Calculated properties

## CoIr2In3 [P-3m1]
DFT (LDA) results
average DOS within approximately ±0.2 eV of the Fermi level: 0.542 states/eV per atom
spin polarisation near the Fermi level: 33.28 %
maximum site-projected spin moment: 0.568 μB

## zirconium tantalum niobium nitride (Zr2Ta3NbN2) [#99], -0.8% biaxial strain in the (001) plane
PBEsol+SOC results
average DOS within approximately ±0.2 eV of the Fermi level: 0.644 states/eV per atom